First-principles data

crystal; space group; case; theory; E_vac − E_VBM [eV]
lanthanum dititanate; P2₁, monoclinic; (100) surface, terminated by TiO₂ over TiO, from the bulk band edges; hybrid DFT (HSE06); 6.87
ferric titanate; C2/c, monoclinic; (100) surface, terminated by O over Fe, O and TiO, from the bulk band edges; hybrid DFT (HSE06); 7.51
SrVF₅; P2₁/c, monoclinic; (010) surface, terminated by half a plane of F over F, from the bulk band edges; r2SCAN+U; 6.10
BiScS₃; P2₁/m, monoclinic; (001) surface, terminated by S over Bi, from the bulk band edges; r2SCAN+rVV10; 5.98
LaYO3; Ibca; (011) surface, ending in O over Y, from the bulk band edges; hybrid DFT (HSE06); 5.43
Sr₄CaTe₅; I4/mmm, tetragonal; (112) surface, terminated by SrTe over SrTe and CaTe, from the bulk band edges; hybrid DFT (HSE06); 4.87
LiNb13O33; C2/m; (001) surface, ending in half a plane of LiO2 over Nb, from the bulk band edges; DFT (r2SCAN); 4.99
Be₄Te₃Se; P4̄m2, tetragonal; (100) surface, terminated by Be₂TeSe over Be₂Te₂, from the bulk band edges; hybrid DFT (HSE06); 5.66
montroydite (mercury(II) oxide); Pnma, orthorhombic; (021) surface, terminated by O over 2 Hg, from the bulk band edges; r2SCAN+rVV10; 6.17
CaTi4(PO4)6; R-3; (0001) surface, ending in Ti over 3 O, from the bulk band edges; hybrid DFT (HSE06); 9.05
CdZnSe₂; P3m1, trigonal; (101̄0) surface, terminated by ZnSe over CdSe, from the bulk band edges; hybrid DFT (HSE06); 6.29
Gd₂W₄O₁₅; P2₁/c, monoclinic; (011) surface, terminated by O over 2 O, from the bulk band edges; DFT (r2SCAN); 8.16
SrAgBiSe₃; P2₁/m, monoclinic; (100) surface, terminated by Ag over Se, from the bulk band edges; hybrid DFT (HSE06); 5.43
RuSeS; P2₁3, cubic; (100) surface, terminated by SeS over Ru, from the bulk band edges; hybrid DFT (HSE06); 5.86
MgZnSn₂As₄; I4̄, tetragonal; (101) surface, terminated by half a plane of As over Zn, As and Sn, from the bulk band edges; hybrid DFT (HSE06); 5.02
β-calcium tetraborate; -; (100) surface, terminated by CaO over B, from the bulk band edges; hybrid DFT (HSE06); 6.44
PbZr₃O₇; P2₁/m, monoclinic; (101) surface, terminated by O over PbZr, from the bulk band edges; DFT (r2SCAN); 5.74
chalcopyrite MgSiP2; I-42d; (110) surface, ending in P over MgSi, from the bulk band edges; DFT (r2SCAN); 5.64
manganese(II) sulfate; Cmcm, orthorhombic; (110) surface, terminated by half a plane of Mn over O, from the bulk band edges; r2SCAN+U; 6.52
Ba₃Sc₂O₆; I4/mmm, tetragonal; (001) surface, terminated by O over Ba, from the bulk band edges; DFT (r2SCAN); 4.00
PdH₂S₄O₁₄; P2₁/c, monoclinic; (001) surface, terminated by O over O and O, from the bulk band edges; hybrid DFT (HSE06); 8.49
BaZnCl₄; Pbcn, orthorhombic; (010) surface, terminated by 2 Cl over Zn, from the bulk band edges; hybrid DFT (HSE06); 8.50
FeTiTaO₆; P4₂nm, tetragonal; (110) surface, terminated by 3 O over Fe₂Ti₂Ta₂O₆, from the bulk band edges; r2SCAN+U; 7.62
Sr6Si2O; P21/c; (010) surface, ending in Sr over Sr and Si, from the bulk band edges; DFT (r2SCAN); 2.03